Computed values

Mg2InPN4(2 3 0) (Pmn2_1) by DFT-r2SCAN → surface energy 1.6 J/m²
L12 Ni3Cu(1 1 1) by DFT-r2SCAN → surface energy 2.0 J/m²
Nb48InSi15(-1 1 1) (P1) by DFT-r2SCAN → surface energy 2.4 J/m²
BaAg5In (I-4m2), (211) surface by DFT-r2SCAN → surface energy 0.7 J/m²
Eu3HgO (Pm-3m), (221) surface by DFT-r2SCAN → surface energy 0.7 J/m²
CoP3 skutterudite(1 0 0), nonmagnetic calculation by DFT-r2SCAN → surface energy 1.5 J/m²
Ti3SbH (Pm-3m), (111) surface by DFT-PBEsol → surface energy 1.4 J/m²
Sr8Al11SbO24Se2(1 1 2) (P-4) by DFT-r2SCAN → surface energy 1.0 J/m²
Zn15PdO16(-1 1 1) (P1) by DFT-r2SCAN → surface energy 1.1 J/m²
Y2Pt3Cu(20-25) (R-3m) by DFT-r2SCAN (remark: perhaps lowered by a distortion) → surface energy 1.5 J/m²
Fe2CoGe(1 0 0) (Pmmn) by DFT-r2SCAN → surface energy 1.5 J/m²
Ba2LaAg5S6(3 1 -1) (C2/m) by r2SCAN+rVV10 → surface energy 0.6 J/m²
TiW(2 1 0) (Fd-3m) by DFT-r2SCAN → surface energy 2.6 J/m²
Rb3(SeH)Se(0 1 0) (P2_1/c) by r2SCAN+rVV10 → surface energy 0.2 J/m²
ThNbGe2(1 1 1) (Pnma) by r2SCAN+rVV10 → surface energy 1.6 J/m²
Mg7SiN6(1 1 0) (Ibam) by DFT-r2SCAN → surface energy 1.6 J/m²
CoNiAs2(02-21) (P-3m1) by DFT-r2SCAN → surface energy 1.0 J/m²
Ba2Ga6O11 (Pnnm), (010) surface by DFT-r2SCAN → surface energy 1.2 J/m²
Mn8Ni9Al18Sb(1 1 0) (C2/m) by DFT-r2SCAN → surface energy 1.5 J/m²
Ca5Sn2As6(1 0 0) (Pbam) by r2SCAN+rVV10 → surface energy 0.7 J/m²
Pd2HfGa(10-13) (P6_3/mmc) by DFT-r2SCAN → surface energy 1.7 J/m²
LiNbO3-type MgGeO3(11-20) by DFT-r2SCAN → surface energy 1.5 J/m²
TiRhCu2(1 0 2) (P4mm) by r2SCAN+rVV10 → surface energy 2.2 J/m²
LiCu6Au12(32-51) (R-3) by DFT-r2SCAN → surface energy 1.0 J/m²
InGeTe2(11-26) (R-3m) by r2SCAN+rVV10 → surface energy 0.4 J/m²
CuAl3P2Se2 (P-4m2), (001) surface by DFT-r2SCAN → surface energy 0.3 J/m²
BeSnP2(1 1 2) (I-42d) by r2SCAN+rVV10 (remark: may be polar) → surface energy 1.1 J/m²
CuAlTeS(1 0 2) (I2_12_12_1) by r2SCAN+rVV10 → surface energy 0.6 J/m²
CuIn2Se4(1 0 2) (I-4) by r2SCAN+rVV10 → surface energy 0.5 J/m²
Sc3GeC(1 1 0) (Pm-3m) by DFT-r2SCAN → surface energy 1.6 J/m²
Fe2Co5Sn(0 1 0) (Pbam) by DFT-r2SCAN → surface energy 1.5 J/m²
tetragonal SiS2(3 1 0) (I-42d) by DFT-r2SCAN → surface energy 0.7 J/m²